Computed values

When ScMoSi (space group P$\bar{6}$2m) is calculated with r²SCAN (remark: the magnetic order is undecided), the largest site-resolved magnetic moment is 0.56 Bohr magnetons, the spontaneous magnetization is 0.17 T, the absolute DOS spin polarization at E$_F$ is 28 % and the energy of the lowest non-ferromagnetic order relative to the ferromagnetic state is 3 meV per magnetic atom.

When HoMnSn$_2$ (space group P2$_1$/m) is calculated with r²SCAN (remark: 4f moments left out), the largest site-resolved magnetic moment is 3.62 Bohr magnetons, the spontaneous magnetization is 0.00 T, the absolute DOS spin polarization at E$_F$ is 0.00 % and the energy of the lowest non-ferromagnetic order relative to the ferromagnetic state is -38 meV per magnetic atom.

When Mg$_6$VO$_8$ (space group Fm$\bar{3}$m) is calculated with HSE, the largest site-resolved magnetic moment is 0.78 Bohr magnetons, the spontaneous magnetization is 0.00 T and the energy of the lowest non-ferromagnetic order relative to the ferromagnetic state is -1 meV per magnetic atom.

When LaCo2Ge2 (space group I4/mmm) is calculated with r²SCAN, the largest site-resolved magnetic moment is 1.16 Bohr magnetons, the spontaneous magnetization is 0.00 T, the absolute DOS spin polarization at E$_F$ is 0.00 % and the energy of the lowest non-ferromagnetic order relative to the ferromagnetic state is -26 meV per magnetic atom.